When Hf2Nb2PdIn [Pm] is calculated with GGA-PBEsol, the DOS near EF (about ±0.4 eV) is 0.829 states/eV per atom and the highest Γ-point phonon frequency of the simulation cell is 217.4 cm^-1.
We ran GGA-PBEsol on AgAlCu2O4 [I-42m] and found that its volume per atom is 11.2 Å^3/atom.
When BBrN2Sr2 [R-3m] is calculated with r²SCAN (remark: doubtful: two programs disagree under PBEsol), the isotropic average of the lattice thermal conductivity tensor at 300 K is 5.264 W/m·K, the κL (⊥ c, 300 K) is 6.341 W/m·K and the orientation-averaged phonon thermal conductivity at 300 K for isotopically pure material is 5.329 W/m·K.
When At2Cs2K2O [I4/mmm] is calculated with GGA-PBEsol, the lowest ω_opt(Γ) (< 0 if imaginary) is 27.29 cm^-1.
When Ti4CN3 [Pmmm] is calculated with GGA-PBEsol (remark: without LO-TO splitting), the ω_max(Γ) is 659 cm^-1.
We ran HSE on Mg2Pd3Sn [C2/m] and found that its DOS near EF (about ±0.4 eV) is 0.289 states/eV per atom.
We ran WC on O8PbRb2Se2 [R-3m] (remark: doubtful: it includes the strain energy of another functional's geometry) and found that its formation energy per atom is -1.21 eV/atom.
When Al8NiTi2 [P4/mmm] (constrained to the Zr2NiAl8 lattice) is calculated with GGA-PBEsol, the DOS near EF (about ±0.4 eV) is 0.525 states/eV per atom.